Computed values

Q: What does GGA-PBEsol give for the band of the symmetric B-H stretch of BH2 bonded to two Ge (one mode per cell) at the reacting site after the step BH3(g) + H* → BH2* + H2(g) (at a surface Ge atom next to Ge) on (2×1) phase of H-covered Si(001) (A_cell = 2.4 nm²) (remark: not checked against measurements; the product may have lower forms)?
A: The surface-normal component of the infrared intensity per cell is 15 km/mol.

Task: estimate the GGA-PBEsol result for the band of the O-H stretch of hydrogen-bonded OH bonded to two Hf (the highest in wavenumber of 3 such; one mode per cell) at the reacting site after the step (O)2HfCl2* + H2O → (O)2HfCl(OH)* + HCl (earlier: HfCl4 binds at O-H and loses Cl as HCl, then the grafted group loses Cl as HCl to another O-H) on hydroxyl-terminated monoclinic HfO2(-111) with 2.3 terminal and 2.3 bridged OH per nm² (A_cell = 1.3 nm²) (remark: such values missed their lab check in r2SCAN+rVV10; the product may have lower forms).
Answer: harm. freq. 3180 cm-1

Q: What does GGA-PBEsol give for a coherent epitaxial Ti layer on a one-monolayer-thick MoS2 sheet (remark: the same calculation in r2SCAN+rVV10 missed its lab check on wetting)?
A: The incremental formation energy per atom of layer 1 vs. unstrained bulk metal (negative values indicate wetting) is 0.64 eV, the incremental formation energy per atom of layer 2 vs. unstrained bulk metal is 0.00 eV, the incremental formation energy per atom of layer 3 vs. unstrained bulk metal is 0.11 eV, the Δγ = (E_ML/sub − E_sub − N E_bulk)/A is 1.21 J/m2 and the E_b per atom at 1 ML vs. free atoms (positive = bound) is 5.18 eV.

Task: estimate the RPBE//rev-vdW-DF2 result for the reaction MoOBr3* → MoOBr2* + Br* on Si-terminated tetragonal MoSi2(112).
Answer: activation energy from the adsorbed reactant 0.32 eV

Q: What does RPBE ΔSCF on r2SCAN+rVV10 geometries give for a surface Ir atom (bonded to 9 Ir, and to Cl of the adsorbate; level with the adsorbate-free surface's top heavy atom; one of 4 alike) beside reacted SiMeCl3 (split into CH3Cl2Si (on Ir) and Cl (on Ir)) on pristine Ir(111) (areal coverage of 0.98 per square nanometer) (remark: its lab check passed, but had no case like this; other products may be lower)?
A: The Ir 4f7/2 XPS peak position on a Fermi-referenced binding-energy scale calibrated with one measured line is 60.44 eV and the ΔBE(Ir 4f7/2) vs. the substrate peak is -0.37 eV.

Task: estimate the a collision-limit estimate on PBE0-D3(BJ) result for the gas-phase reaction Ir(iPr-amd)(CO)2 → Ir(CO)2 + iPr-amd (iPr-amd: N,N'-diisopropylacetamidinato) (remark: not checked against measurements; spin-orbit coupling is treated only roughly).
Answer: log10 of an upper bound on the high-pressure rate constant in s⁻¹ at 200 °C -27.6, log10 of an upper bound on the high-pressure rate constant in s⁻¹ at 300 °C -19.4 and log10 of an upper bound on the high-pressure rate constant in s⁻¹ at 400 °C -13.5

Task: estimate the r²SCAN result for a Ga atom (bonded to 4 O; 3.41 Å from the defect) at an O vacancy holding one H (charge +1; as H on metal; the missing O was bonded to 1 In, 1 Ga and 1 Zn; nearest metals Ga at 2.0 Å, In at 2.1 Å, Zn at 2.7 Å, In at 3.1 Å and Ga at 3.4 Å) in amorphous InGaZnO4 (cooled at 270 K/ps) (remark: such values missed their lab check; a learned potential made the glass).
Answer: ⁷¹Ga quadrupolar coupling constant C_Q -13.1 MHz and electric-field-gradient (EFG) asymmetry η 0.36

Task: estimate the optB88-vdW//rev-vdW-DF2 result for MoCl* + H* -> Mo* + HCl* on molybdenum(321) (remark: this method puts whole depositions too far uphill).
Answer: reaction energy at infinite separation of the adsorbed species 2.72 eV

Q: What does LAK on r2SCAN geometries give for an O atom (bonded to 4 In; 2.83 Å from the defect) (the lower in coupling of 2 such) at an O vacancy holding one H (charge +1; as H on metal; the missing O was bonded to 4 In; nearest metals In at 1.9 Å, In at 2.2 Å, In at 2.3 Å, In at 2.5 Å and In at 3.7 Å) in amorphous In2O3 (remark: such values missed their lab check; a learned potential made the glass)?
A: The ¹⁷O quadrupole coupling constant (C_Q) is 1.83 MHz.

Task: estimate the r2SCAN + T-matrix and Boltzmann transport result for an arsenic-on-oxygen substitution in ZnO (uncharged, 1 unpaired spin per defect, 1×10^20 defects per cm³, mean over directions) (remark: this method missed its lab check; leaves out scattering by the defect's spin or reorientation).
Answer: κ_lat at 300 K with the defects modeled as pure mass disorder 42.3 W m-1 K-1 and κ_L (300 K, defect IFC perturbation only) 26.1 W m-1 K-1

Task: estimate the HSE result for wurtzite GaN with hafnium substituted on 18.8% of cation sites and a compensating cation-vacancy concentration of 6.25% of cation sites (stress-free, Ga36Hf9N48 SQS supercell, one configuration, monodomain) (remark: not checked against measurements; functionals disagree widely).
Answer: e33 1.01 C/m2

Q: What does r2SCAN+rVV10 give for NH3 on fluorinated α-Al2O3(1-102) with 8.2 nm⁻² terminal F and 8.2 nm⁻² bridging F (molecularly adsorbed at 0.82 per nm²) (remark: the surface is metastable, as it has a lower form; a bond of the surface opens)?
A: The surface distortion energy is 1.78 eV, the deformation energy of the adsorbate is 0.01 eV, the ΔE_int of the deformed adsorbate and slab is -3.41 eV, the nonlocal correlation contribution to the adsorption energy (dispersion) is -0.14 eV, the ΔE_ZPE on adsorption is 0.17 eV and the ω_max of the adsorbate (harmonic) is 3512 cm-1.

Q: What does r2SCAN+rVV10//rev-vdW-DF2 give for CH3CCC(CH3)O(a) → CH3CCCCH3(a) + O(a) on RhAl(110)-Al/Rh (remark: not checked against measurements)?
A: The reaction energy at infinite separation of the adsorbed species is 0.12 eV.

Q: What does r2SCAN molecular dynamics give for the recoil ejection of SiF from the surface of α-cristobalite SiO2(101) with 4.9 F per nm² (kick along the outward normal to the group SiF as a whole, which has 3 Si-O bonds to the surface and whose Si lies 1.45 Å below the highest atom, 1.63 nm² cell at 0 K, one trajectory after a recoil of 24.24 eV)?
A: The m(SiF) within the atomic spheres at t = 5.45 fs is 0.00 Bohr magnetons, the m(SiF) within the atomic spheres at t = 11.11 fs is 0.00 Bohr magnetons, the m(SiF) within the atomic spheres at t = 18.4 fs is 0.34 Bohr magnetons, the m(SiF) within the atomic spheres at t = 26.95 fs is 0.24 Bohr magnetons, the m(SiF) within the atomic spheres at t = 37.5 fs is 0.00 Bohr magnetons and the m(SiF) within the atomic spheres at t = 48.12 fs is 0.00 Bohr magnetons.

Q: What does r²SCAN give for interstitial molybdenum in Al8Mo3 (C2/m) (unit cell angle β = 101°) (remark: not checked against measurements; its lowest form is Mo on Al's site plus Al interstitial; a lower path may exist; the path runs obliquely to this direction)?
A: The saddle-point volume minus initial-state volume for a jump along c is 5.9 Å^3, the effective attempt frequency from the Vineyard formula, c direction is 1.0 THz and the unstable-mode frequency (magnitude) at the saddle point for diffusion along [001] is 3.1 THz.

Q: What does r2SCAN + T-matrix and Boltzmann transport give for a scandium-on-carbon substitution in 3C-SiC (charge state +3, off-site Sc (interstitial–vacancy-like), free-carrier scattering neglected, defect concentration 1×10²⁰ cm⁻³) (remark: this method missed its lab check on dopants that give free carriers; rough, as an atom is too loosely held to be harmonic)?
A: The mode-averaged phonon scattering rate at 2 THz due solely to defect-induced mass disorder is 0.097 ns⁻¹, the mode-averaged phonon scattering rate at 3 THz due solely to defect-induced mass disorder is 0.57 ns⁻¹, the mode-averaged phonon scattering rate at 4 THz due solely to defect-induced mass disorder is 2.3 ns⁻¹, the mode-averaged phonon scattering rate at 6 THz due solely to defect-induced mass disorder is 23 ns⁻¹, the mode-averaged phonon scattering rate at 8 THz due solely to defect-induced mass disorder is 90 ns⁻¹ and the mode-averaged phonon scattering rate at 12 THz due solely to defect-induced mass disorder is 34 ns⁻¹.